| Compound | Symmetry | System | Theory | Result |
|---|---|---|---|---|
| orthorhombic AlHf4N2 | Cmcm, No. 63 | - | r²SCAN | formation energy -1.23 eV per atom |
| HgSc2F6 | Fd-3m | - | r2SCAN+rVV10 | bulk modulus 55 GPa |
| Chevrel-phase Mo6YS8 | - | - | r²SCAN | magnetic moment 0.00 μB per atom |
| Ni7Ge3 | C2/m | - | r²SCAN | volume 11.3 Å³ per atom |
| hexagonal CuY3SiS7 | P6_3, No. 173 | - | HSE | calculated least direct gap 2.96 eV |
| orthorhombic Nb2N3 | Pnma, No. 62 | - | r²SCAN | shear modulus 137 GPa; Young's modulus 356 GPa |
| tetragonal Ga10NiTi4Ge | I4/mmm, No. 139 | - | r²SCAN | density 7.09 g/cm³; energy above competing phases 62 meV/atom; cohesive energy 3.85 eV/atom; states at Fermi level 0.31 per eV per atom |
| tetragonal Mg2ScBTe | P4/mmm, No. 123 | - | r2SCAN+rVV10 | density 3.93 g/cm³; energy above competing phases 349 meV/atom; cohesive energy 3.74 eV/atom; states at Fermi level 0.24 per eV per atom |
| Mn3Si5 | P-4n2 | - | r²SCAN | formation energy -0.21 eV per atom |
| hexagonal GaCu6Ni5 | P6_3, No. 173 | - | r²SCAN | volume 11.1 Å³ per atom |
| tetragonal MgCaSe2 | P4/mmm, No. 123 | - | r2SCAN+rVV10 | formation energy -1.84 eV per atom |
| NiRuSb6 | Pn-3 | (301) surface, no spin | r²SCAN | surface energy 0.92 J/m² |
| trigonal Ag3Si8H8I3 | P321, No. 150 | - | r²SCAN | formation energy -0.02 eV per atom |
| tetragonal W3Ta4As2 | I4/mmm, No. 139 | - | r²SCAN | magnetic moment 0.00 μB per atom |
| FeZr4Ru3Te4 | I-42m | (102) surface | r2SCAN+rVV10 | semilocal electron affinity 2.45 eV; semilocal ionisation energy 3.75 eV |
| Sc3SiB6 | Imma | - | r²SCAN | formation energy -0.74 eV per atom |